Si(100)-(2×1), with one OH and one H on each dimer, and every OH on the same side of the row, surface Si atom (bonded to H and 2 Si, and to Ge of the adsorbate; 1.5 Å below the adsorbate-free surface's top heavy atom) beside reacted GeCl4 (split into Cl3Ge (on Si) and Cl (on Si)), coverage 0.85 per nm² by r²SCAN+rVV10 (remark: the surface is metastable, as it has a lower form; includes a rearrangement of the slab; other products may be lower) -> bond length Si-H 1.50 Å, shortest bond length Si-Si 2.34 Å, longest bond length Si-Si 2.35 Å, bond length Si-Ge (to the adsorbate) 2.40 Å
bare W(110), Si atom (in SiH; bonded to H, and to 3 W of the surface) of the adsorbed product of the step SiH3(NiPr2) → SiH3* + NiPr2*, coverage 0.88 per nm² by r²SCAN+rVV10 (remark: the product may have lower forms) -> bond length Si-H 1.48 Å, shortest bond length Si-W (to the surface) 2.49 Å, longest bond length Si-W (to the surface) 2.63 Å, height above the adsorbate-free surface's top heavy atom 1.9 Å
(OH + H)/Si0.5Ge0.5(100) (Si–OH and Ge–H on each dimer, alternate sides of the row), Si atom (in SiH3; bonded to 3 H, and to Si of the surface) of reacted Si2H6 (split into SiH3 (on Si) and H4OSi (with OH from the slab, with no bond to the surface)), areal coverage of 0.82 per square nanometer by r²SCAN+rVV10 (remark: one random arrangement of the alloy; other products may be lower) -> bond length Si-H 1.49 Å, bond length Si-Si (to the surface) 2.33 Å, height above the adsorbate-free surface's top heavy atom 0.6 Å
clean Ir(111) surface, Si atom (in SiH; bonded to H, and to 3 Ir of the surface) of the adsorbed product of the step SiH3* → SiH2* + H* (earlier: SiH4 dissociates at its bond to H), areal coverage of 0.98 per square nanometer by r²SCAN+rVV10 (remark: one H had left the Si atom beforehand, which the equation doesn't show; the product may have lower forms) -> bond length Si-H 1.48 Å, shortest bond length Si-Ir (to the surface) 2.30 Å, longest bond length Si-Ir (to the surface) 2.34 Å, height above the adsorbate-free surface's top heavy atom 1.8 Å